Simulation summary

With ωB97M-V//ωB97X-D3(BJ), we obtain for the reaction Si(CH3)4(g) + Si2H6(g) → CH3Si(CH3)2SiH3(g) + SiH3CH3(g) (remark: not checked against measurements) a reaction enthalpy at 298 K of 9.2 kJ/mol, a Gibbs energy of reaction at 100 °C and 1 bar of 2.7 kJ/mol, a Gibbs energy of reaction at 200 °C and 1 bar of 1.3 kJ/mol, a Gibbs energy of reaction at 300 °C and 1 bar of 0.1 kJ/mol and a Gibbs energy of reaction at 400 °C and 1 bar of -1.0 kJ/mol. Calculations on the gas-phase reaction Ti(MeCp)(OtBu)3 → Ti(MeCp)(OH)(OtBu)2 + Me2C=CH2 with PBE0-D3(BJ) (remark: not checked against measurements) yield a reaction enthalpy at 298 K of 80.8 kJ/mol and a reaction entropy at 298 K and 1 bar of 195 J/(mol K). Calculations on the gas-phase reaction ScBr3 + HI → ScBr2I + HBr with PBE0-D3(BJ)//ωB97X-D3(BJ) (remark: the same calculation in ωB97M-V missed its lab check on transition metals' reaction enthalpies) yield a reaction enthalpy at 298 K of 10.2 kJ/mol. Calculations on the gas-phase silylation Pt(MeCp)(CH3)3 + SiH4 → Pt(MeCp)(SiH3)(CH3)2 + CH4 with r2SCAN-D4//ωB97X-D3(BJ) (remark: not checked against measurements) yield a reaction enthalpy at 298 K of -121.0 kJ/mol.